vacancy-ordered double perovskite Cs2TeBr6, neutral missing Cs atom (v_Cs), vs. pure elements, 36 atoms/cell by SevenNet-0 (machine-learned potential) (remark: doubtful: the cell's symmetry or starting geometry may have kept it from a lower structure) -> defect formation energy 3.72 eV
ZrNi2Si2(100) slab (I4/mmm), t_film = 5.6 Å by SevenNet-l3i5 (machine-learned potential) -> surface energy σ 1.77 J/m2